{"compound": "Ti4ZnInO2", "space_group": "P-6m2", "system": "+1.2% biaxial strain in the (10-10) plane", "method": "r²SCAN", "volume [Å^3/atom]": 13.8}